EAM (force field) gives TiAlCu₃ (R3̄m) (R3̄m configuration, 57% heteroatomic pairs) (remark: doubtful: a label or description may not fit the structure that was computed) a relative energy vs. the R3m ordering with 57% heteroatomic pairs of 3.204 meV atom⁻¹.